Calculated properties

When the Ge2 Lu1 Mn2 (100) surface (I4/mmm, #139) (slab thickness = 3.8 Å) is calculated with HSE06 (remark: doubtful: it includes the strain energy of another functional's geometry), the surface energy is 1.29 J/m2.
We ran PBEsol+DMFT on the orthorhombic perovskite NaFeF₃ (100) surface (slab thickness = 11.3 Å) and found that its largest local d moment surviving at long times in the paramagnet is 3.918 μ_B and its largest instantaneous d-shell magnetic moment is 3.929 μ_B.
When a substitutional S impurity at the O site (next to 2 Al and 2 Mg) in Al2 Mg1 O4 (Cmcm, #63) (1 out of 40) is calculated with HSE06, the ΔE_sub is 5.99 eV.
When the Au6 Bi2 Ge1 (0001) surface (P3̄m1, #164) (slab thickness = 17.4 Å) is calculated with SCAN+rVV10 (remark: doubtful: it includes the strain energy of another functional's geometry), the surface energy is 0.84 J/m2.
When the (0001) surface of Mg3V2O8 (R-3m) (4.6 Å film) is calculated with LDA+U, the electron affinity is 3.39 eV.
We ran r2SCAN on a sheet of RhPCl2 (remark: doubtful) and found that its electron affinity is 5.12 eV.
We ran r2SCAN on a substitutional vanadium impurity at the Zn site in gahnite (ZnAl₂O₄) (1 out of 8) and found that its M_tot per cell is 2.926 μ_B and its maximum atom-resolved spin moment is 2.210 μ_B.
When neutral O at an interstitial site in Au1 Si1 Y1 (Pnma, #62) (24-site supercell) is calculated with HSE06, the DOS within ~0.4 eV of EF is 0.236 states/eV per atom.
When a substitutional B impurity at the C site in Al1 C1 Hf3 N1 (P3̄m1, #164) (1 out of 8) is calculated with HSE06 (remark: doubtful: it includes the strain energy of another functional's geometry), the ΔE_sub is 1.32 eV.
When the C1 Sb2 Ti6 (101) surface (Fm3̄m, #225) (slab thickness = 4.8 Å) is calculated with HSE06 (remark: doubtful), the calculated bandgap energy is 0.22 eV.
When a slab model of the (010) surface of Mo2 Ta1 W1 (thickness: approx. 9 Å, indexing: ordered cell) is calculated with LDA, the vacuum work function is 4.87 eV.
When a sheet of Hf4SSe6Te (Cm) (1 layer) is calculated with optB88-vdW (remark: doubtful), the electron affinity is 5.09 eV.
When a substitutional Ni impurity at the Pd site in Mg1 Pd2 Pt1 (P4/mmm, #123) (1 out of 16) is calculated with r2SCAN, the a is 3.930 Å, the unit-cell edge length c is 3.900 Å, the average nearest-neighbor distance at the 12-coordinate dopant site is 2.736 Å and the per-atom volume change ΔV/V0 is -0.804 %.
When Ga6 Ge1 Pd8 Sn1 (R3, #146) is calculated with r2SCAN, the volume is 15.3 Å3/atom.
We ran RS-DDH on a neutral S vacancy defect (site 3 of 4) in Cd5 Mg1 S6 (R3, #146) (24-site supercell) and found that its calculated largest gap near EF is 2.717 eV and its calculated electronic gap between occupied and empty levels is 2.717 eV.
When Ge7 S1 Se2 Te4 (Cm, #8) is calculated with r2SCAN, the a is 7.711 Å, the lattice constant b is 4.070 Å and the unit-cell edge length c is 23.42 Å.